First-principles data

crystal  case  theory  remark  result
indium gallium oxide (amorphous, 1 In per 2 Ga)  O atom (bonded to 1 In and 2 Ga; 3.53 Å from the defect) at an O vacancy holding one H (charge +1; as H on metal; the missing O was bonded to 1 In and 2 Ga; nearest metals Ga at 1.8 Å, Ga at 1.9 Å, In at 2.1 Å, Ga at 3.0 Å and Ga at 3.3 Å)  r²SCAN  such values missed their lab check; a learned potential made the glass  quadrupole coupling C_Q of ¹⁷O 5.30 MHz; field-gradient asymmetry η 0.13
a-In–Ga–Zn–O with cation ratio In:Ga:Zn = 2:1:3  O atom (bonded to 2 Ga and 1 Zn; 3.91 Å from the defect) at interstitial H (charge -1; as H on metal; nearest metals Zn at 1.6 Å, Zn at 1.7 Å, Zn at 2.8 Å, Zn at 2.8 Å and Ga at 3.0 Å)  r²SCAN  such values missed their lab check; a learned potential made the glass; usually not the lowest form at this charge; the sign means little, as η is near 1  quadrupole coupling C_Q of ¹⁷O -4.54 MHz; field-gradient asymmetry η 1
indium gallium oxide (amorphous, 3 In per 1 Ga)  O atom (bonded to 3 In and 1 Ga; 2.97 Å from the defect) at an O vacancy holding one H (charge -1; as H on metal; the missing O was bonded to 2 In and 2 Ga; nearest metals Ga at 1.8 Å, In at 2.3 Å, In at 2.6 Å, Ga at 3.4 Å and Ga at 3.5 Å)  HSE06 on r2SCAN geometries  such values missed their lab check; a learned potential made the glass; the structure isn't a minimum in HSE06; it may ionize in a larger cell; metals trap two of the electrons, and in HSE06 such forms are almost never as stable as charge +1; includes a lasting rearrangement of the glass; the sign means little, as η is near 1  quadrupole coupling C_Q of ¹⁷O -3.05 MHz
indium zinc oxide (amorphous, 1 In per 3 Zn)  O atom (bonded to 1 In and 2 Zn; to 1 In and 3 Zn without the defect; 3.62 Å from the defect) at an O vacancy (charge +2; the missing O was bonded to 4 Zn; nearest metals Zn at 1.5 Å, Zn at 1.9 Å, Zn at 2.8 Å, Zn at 2.9 Å and Zn at 3.0 Å)  HSE06 on r2SCAN geometries  such values missed their lab check; a learned potential made the glass; includes a lasting rearrangement of the glass; the sign means little, as η is near 1  quadrupole coupling C_Q of ¹⁷O -3.86 MHz